## UGeTe (space group I4/mmm), Nb-for-U substitution (Nb_{U}), doped with 10% niobium
LDA results
DOS near EF (about ±0.4 eV): 1.983 states/eV per atom
spin polarization P close to the Fermi level: 68.39 %
total magnetic moment per cell: 16.12 μB
maximum local spin moment: 1.643 μB

## BiAlO3, film, in (100) orientation,, about 8 Å thick, orientation given in the ordered crystal's axes, with lanthanum in place of the outermost bismuth
HSEsol results
ionisation energy: 6.3 eV

## HfTe (space group P-6m2)
r2SCAN results
DOS near EF (about ±0.2 eV): 0.112 states/eV per atom

## HfSe3 (space group P21/m), vanadium-for-Hf substitution, 1 out of 8
HSE06+D3(BJ) results
total magnetic moment per cell: 1.561 μB
maximum local spin moment: 1.680 μB

## gamma-Si3N4, Nb-for-Si substitution (Nb_{Si}) (6-fold site), doped with 16.7% niobium
HSE06 results
remark: doubtful: a hybrid seldom loses a moment, so this one has probably kept a false state from its start
computed largest energy gap near the Fermi level: 1.376 eV
computed HOMO-LUMO energy gap ΔEHL: 0.000 eV
total magnetic moment per cell: 0.111 μB
maximum local spin moment: 0.082 μB
lab value: undoped Si3N4 (γ, spinel, Fd-3m): band gap 5.05 eV (direct)

## ScAuSnS2Se (space group Cmcm), (010) surface, 14.0 Å film
vdW-DF2 results
remark: doubtful: it includes the strain energy of another functional's geometry
E_surf: 0.3 J/m^2

## orthorhombic AgInSe2(010) surface, d_slab = 4.3 Å
r2SCAN results
E_surf: 0.3 J/m^2

## BaLaF5 (space group C2/c), neutral Cu at an interstitial site (Cu_{i}), 28-site supercell, all Δμ = 0 relative to the elemental phases
HSE06 results
formation energy E_f: 4.4 eV

## BaRhCu2 (space group R3m), Cs-for-Ba substitution (Cs_{Ba}), 1 out of 8
HSE06 results
DOS near EF (about ±0.4 eV): 0.382 states/eV per atom

## RhAsS (space group P213), (110) surface, 4.1 Å film
HSEsol results
ionisation energy: 5.6 eV

## Ga3SiCP3 (space group Pm)
r2SCAN results
theoretical density: 4.114 g/cm³
mean nearest-neighbour (NN) spacing: 2.169 Å
length of lattice vector a: 6.048 Å
unit-cell parameter b: 3.581 Å
unit cell dimension c: 6.377 Å
cell angle beta (conventional cell): 90.34 degrees

## ZrPtSi (space group Pnma), As-for-Si substitution (As_{Si}), 1 out of 8
optPBE-vdW results
substitution energy E_sub: 0.6 eV

## Ti4Ni2Al5 (space group P2/m)
MACE-MPA-0 (machine-learned potential) results
remark: doubtful: it relaxed to a cell whose proportions differ from the given one's by over 8%
G_VRH: 54.08 GPa
Hill-averaged Young's modulus: 139.9 GPa
max. Γ phonon freq. (computed cell): 357.2 cm-1
ν (Hill average): 0.294
polycrystalline longitudinal elastic wave velocity vl: 6.472 km/s
polycrystalline shear wave velocity: 3.498 km/s

## LiCd2GaSe4 (space group I-4), Na-for-Li substitution (Na_{Li}), 1 out of 4
HSE06 results
computed largest energy gap near the Fermi level: 2.129 eV
computed HOMO-LUMO energy gap ΔEHL: 2.129 eV

## Hf2N(001) surface (space group Pnnm), d_slab = 8.0 Å
HSE06 results
work function φ: 3.2 eV

## Sc5InAl2 (space group I4/mcm), neutral In-on-Sc antisite (In_{Sc}) (12-fold site), 32-atom host supercell
PBEsol results
DOS near EF (about ±0.4 eV): 1.034 states/eV per atom

## Ca3Hf2SnN6 (space group C2/m)
HSE06 results
computed energy gap: 2.2 eV

## Ti2WCu (space group P4/mmm)
PET-OMAD-S (machine-learned potential) results
lowest q = 0 optical phonon frequency ν_opt (minus sign if imaginary): 140.3 cm-1

## In2Ga6As3Sb5 (space group Fmm2)
r2SCAN results
length of lattice vector a: 8.578 Å
unit-cell parameter b: 17.18 Å
unit cell dimension c: 12.13 Å

## Sb2STe2 (space group R-3m)
rVV10 results
atomic volume: 31 Å3/atom

## NbSi7C8 (space group P-4m2), neutral vacancy on the Si sublattice (V_{Si}) (site 3 of 3), 64-site supercell, all Δμ = 0 relative to the elemental phases
r2SCAN-L results
remark: doubtful: it includes the strain energy of another functional's geometry
formation energy E_f: 4.1 eV

## InGaAl3P5(100) surface (space group Imm2), d_slab = 5.9 Å
HSE06 results
ionisation energy: 5.9 eV

## FeB2, (10-10) film, about 10 Å thick, with Co for the outermost Fe
SCAN+rVV10 results
DOS near EF (about ±0.2 eV): 0.413 states/eV per atom

## SrMg2Pt(11-20) surface (space group R3m), d_slab = 11.5 Å
optB88-vdW results
remark: doubtful
DOS near EF (about ±0.2 eV): 0.439 states/eV per atom

## VBr2I (space group Cmcm), neutral vacancy on the vanadium sublattice (v_{V}), 32-site supercell, all Δμ = 0 relative to the elemental phases
HSE06+D3(BJ) results
remark: doubtful: it includes the strain energy of another functional's geometry
formation energy E_f: 5.6 eV

## Ti3Se (space group Cmcm)
LDA results
DOS near EF (about ±0.2 eV): 0.843 states/eV per atom

## Ca2Ir2GaAl (space group C2/c), Ru substituting for Ir, 1 in 8
optPBE-vdW results
remark: doubtful: it includes the strain energy of another functional's geometry
substitution energy E_sub: 1.2 eV

## Pt2PdGe (space group C2/m)
r2SCAN results
computed energy gap: 0.0 eV

## ZrFe3B2 (space group P6/mmm)
PBEsol results
length of lattice vector a: 4.841 Å
unit cell dimension c: 3.034 Å

## Ti4C2SbP (space group P-6m2)
HSE06 results
remark: doubtful: it includes the strain energy of another functional's geometry
heat of formation: -1.0 eV per atom

## CsCaMnCl6 (space group C2), O substituting for Cl (site 1 of 3), 1 in 18
HSE06 results
computed HOMO-LUMO energy gap ΔEHL: 1.901 eV
total magnetic moment per cell: 11 μB
maximum local spin moment: 3.853 μB

## NaCaCrH6 (space group F-43m)
DSH results
computed largest energy gap near the Fermi level: 5.310 eV
computed HOMO-LUMO energy gap ΔEHL: 5.310 eV
maximum local spin moment: 2.392 μB